Computed values

crystal  symmetry  system  theory  remark  result
SrZn₂SnSi  I4mm  -  WC  doubtful: it includes the strain energy of another functional's geometry  E_f -0.32 eV per atom
CuHg₂GaSe₂S₂  P1  -  HSE06  -  calculated band-gap energy 0.74 eV
LaYCo  Immm  at 4 GPa  r2SCAN  -  atomic volume 24.0 Å^3/atom
Sr₄Zr₃PbO₁₂  Im-3m  -  PBEsol  -  lowest zone-centre optic mode frequency (negative when imaginary) -176.7 cm⁻¹; one-third of the trace of the high-frequency dielectric tensor 4.701; long-wavelength index of refraction (isotropic average) 2.168; birefringence Δn (n_e − n_o) 0.000
InGaBP₃  P6₃mc  biaxial ε_∥ = -1%, (0001) plane  r2SCAN  -  lattice strain perpendicular to the (0001) planes 0.344 %
Cu2InGaSe4  I-42m  -  PET-OMat-S (machine-learned potential)  -  maximum zone-centre vibrational frequency of the computational cell 234.1 cm⁻¹
AcBr₂I  Cmcm  -  r2SCAN  -  E_f -2.35 eV per atom
WAl₂  Cmcm  pressure: 3 GPa  optB86b-vdW  -  atomic volume 14.8 Å^3/atom
YPdAs  P6₃mc  -  LDA  -  atomic volume 18.8 Å^3/atom
Ca₂HgZnSe₄  R3m  -  PBEsol  -  direction-averaged hole mass m_h (harmonic mean) 0.230 m_e
Ga₂Al₄N₅P  P3m1  -  PBEsol  without LO-TO splitting  top zone-centre optical mode 780 cm⁻¹
MAX-phase niobium germanium carbide  -  -  optB88-vdW  -  lowest zone-centre optic mode frequency (negative when imaginary) 109.3 cm⁻¹